the reaction HCOOH* → HCO* + OH* on Ru(0001) precovered with 1.3 chd per nm², 1.59 nm² cell, chd: 1,3-cyclohexadiene by harmonic transition-state theory on optB88-vdW//rev-vdW-DF2 (remark: the same calculation in rev-vdW-DF2 missed its lab check on clean surfaces' barriers; the search may have missed a lower arrangement of the layer; any barrier to entering the layer is left out) => log10(reaction probability per collision from the gas) at 300 °C, site blocking by the layer ignored 0.0